Computed values

methylated amorphous SiO2 (a model of SiOCH), with 2.8 Si-CH3 and 1.4 OH per nm², reaction O-H* + MoCl5 → O-MoCl4* + HCl at a full inhibitor layer of (dimethylamino)trimethylsilane (bound by SiMe3(NMe2) + H* → SiC3H9* + C2H7N; 0.7 per nm²), 1.45 nm² cell, gas at 10 Pa / transition-state theory on optB88-vdW//r2SCAN+rVV10 (remark: not checked against measurements; one patch of a glass that a learned potential made; the slab may have a lower form; with estimated vibrations) / log10 of the surface reaction rate constant relative to the adsorbed state, k in s⁻¹, T = 400 °C: -3.5
amorphous Si3N4 with surface densities of 4.3 NH2 and 4.3 NH per nm², reaction N-H* + Hf(MeCp)2Me(OMe) → N-Hf(MeCp)2(OMe)* + CH4 (Hf(MeCp)2Me(OMe) = methoxo(methyl)bis(methylcyclopentadienyl)hafnium), supercell area 1.16 nm², p_gas = 10 Pa / transition-state theory on optB88-vdW//r2SCAN+rVV10 (remark: r2SCAN+rVV10 missed its lab check on sticking probabilities; its edge-sharing tetrahedra may be unusually reactive; one patch of a glass that a learned potential made; the slab has a lower form; with estimated vibrations) / log10 of the surface reaction rate constant relative to the adsorbed state, k in s⁻¹, T = 250 °C: 1.6